crystal & method & remark & result \\
\hline
silver-germanium-silicon-selenium glass (10 at.% Ag, 21 at.% Ge, 32 at.% Si and 37 at.% Se) & r2SCAN with HSE06's shift & a learned potential made the glass; this method failed a lab check: Tauc gap, between like materials & calculated optical band gap (Tauc) 0.725 eV \\
Al-Nb-Ti-O glass (cation ratio Al:Nb:Ti = 36:36:28) & r2SCAN with HSE06's shift & a learned potential made the glass & calculated optical band gap (Tauc) 4.16 eV; n at 633 nm 2.105 \\
Al-Si-Ti-O glass (cation ratio Al:Si:Ti = 66:17:17) & r2SCAN with HSE06's shift & a learned potential made the glass & calculated optical band gap (Tauc) 4.52 eV; n at 633 nm 1.766 \\
Si-Ba-P-O glass (cation ratio Si:Ba:P = 71:19:10) & r2SCAN with HSE06's shift & a learned potential made the glass & calculated optical band gap (Tauc) 6.68 eV; n at 633 nm 1.563 \\
amorphous Zr64La16Al12Si8 oxynitride with 45% N & r2SCAN with HSE06's shift & a learned potential made the glass & calculated optical band gap (Tauc) 3.34 eV; n at 633 nm 2.388 \\
Zr-Hf-Ba-O glass (cation ratio Zr:Hf:Ba = 54:38:8) & r2SCAN with HSE06's shift & a learned potential made the glass & calculated optical band gap (Tauc) 5.17 eV; n at 633 nm 2.114 \\
Al$_{31.8}$La$_{6.7}$Ba$_{6.3}$O$_{37.5}$N$_{17.7}$ glass & r2SCAN with HSE06's shift & a learned potential made the glass & calculated optical band gap (Tauc) 4.02 eV; n at 633 nm 1.921 \\
antimony-tellurium-selenium glass (48 at.% Sb, 29 at.% Te and 23 at.% Se) & r2SCAN with HSE06's shift & a learned potential made the glass; this method failed a lab check: Tauc gap, between like materials & calculated optical band gap (Tauc) 0.765 eV \\
amorphous Hf43Al37Zr20 oxynitride with 29% N & r2SCAN with HSE06's shift & a learned potential made the glass & calculated optical band gap (Tauc) 3.63 eV; n at 633 nm 2.178 \\
amorphous Al82Zr18 oxide & r2SCAN with HSE06's shift & a learned potential made the glass & calculated optical band gap (Tauc) 5.51 eV; n at 633 nm 1.799 \\
Al-Hf-Mg-O glass (cation ratio Al:Hf:Mg = 62:24:14) & r2SCAN with HSE06's shift & a learned potential made the glass & calculated optical band gap (Tauc) 5.88 eV; n at 633 nm 1.785 \\
Al-Hf-Ba-O glass (cation ratio Al:Hf:Ba = 38:33:29) & r2SCAN with HSE06's shift & a learned potential made the glass & calculated optical band gap (Tauc) 5.46 eV; n at 633 nm 1.828 \\
Zr-Ta-O glass (cation ratio Zr:Ta = 57:43) & r2SCAN with HSE06's shift & a learned potential made the glass & calculated optical band gap (Tauc) 4.77 eV; n at 633 nm 2.163 \\
antimony-tellurium-selenium glass (40 at.% Sb, 28 at.% Te and 32 at.% Se) & r2SCAN with HSE06's shift & a learned potential made the glass; this method failed a lab check: Tauc gap, between like materials & calculated optical band gap (Tauc) 0.934 eV \\
(Al$_{0.5}$Y$_{0.5}$)$_{2}$O$_{3}$ glass & r2SCAN with HSE06's shift & a learned potential made the glass & calculated optical band gap (Tauc) 5.60 eV; n at 633 nm 1.842 \\
Si$_{21.3}$Ca$_{7.9}$Zr$_{6.3}$B$_{3.9}$O$_{43.6}$N$_{17}$ glass & r2SCAN with HSE06's shift & a learned potential made the glass & calculated optical band gap (Tauc) 4.23 eV; n at 633 nm 1.797 \\
Si$_{24.5}$B$_{13.2}$O$_{49.2}$N$_{13.1}$ glass & r2SCAN with HSE06's shift & a learned potential made the glass & calculated optical band gap (Tauc) 5.76 eV; n at 633 nm 1.580 \\
germanium-tellurium-selenium glass (34 at.% Ge, 20 at.% Te and 46 at.% Se) & r2SCAN with HSE06's shift & a learned potential made the glass; this method failed a lab check: Tauc gap, between like materials & calculated optical band gap (Tauc) 1.10 eV \\
germanium-arsenic-selenium glass (50 at.% Ge, 19 at.% As and 31 at.% Se) & r2SCAN with HSE06's shift & a learned potential made the glass; this method failed a lab check: Tauc gap, between like materials & calculated optical band gap (Tauc) 0.578 eV \\
(Si$_{0.5}$Zr$_{0.5}$)O$_{2}$ glass & r2SCAN with HSE06's shift & a learned potential made the glass & calculated optical band gap (Tauc) 5.53 eV; n at 633 nm 1.800 \\
amorphous Al51Si49 oxynitride with 13% N & r2SCAN with HSE06's shift & a learned potential made the glass & calculated optical band gap (Tauc) 5.93 eV; n at 633 nm 1.644 \\
(Sn$_{0.79}$Si$_{0.21}$)O$_{2}$ glass & r2SCAN with HSE06's shift & a learned potential made the glass & calculated optical band gap (Tauc) 2.66 eV; n at 633 nm 1.955 \\
Si$_{30.1}$B$_{4.7}$Al$_{4.3}$O$_{35.3}$N$_{25.6}$ glass & r2SCAN with HSE06's shift & a learned potential made the glass & calculated optical band gap (Tauc) 5.24 eV; n at 633 nm 1.749 \\
amorphous La52Nb33Al15 oxide & r2SCAN with HSE06's shift & a learned potential made the glass & calculated optical band gap (Tauc) 4.77 eV; n at 633 nm 2.054 \\